Computed values

trigonal ordered Ga0.5Al0.5N (P3m1), P3m1 configuration, 33% heteroatomic pairs
functional: DFT-LDA
remark: doubtful: it includes the strain energy of another functional's geometry
formation energy: -1.27 eV/atom

Au (Fm-3m), -2.25% biaxial strain in the (001) plane
functional: PBE+D3(BJ)
remark: doubtful
energy relative to the unstrained cell: 4.458 meV/atom

orthorhombic Al2GaAs3 (Imm2), under 4.5 GPa pressure
functional: DFT-LDA
remark: doubtful
mean electron effective mass: 0.31 m_e

GaSe, two-dimensional crystal
functional: RPBE+D3+SOC
calculated band gap: 2.25 eV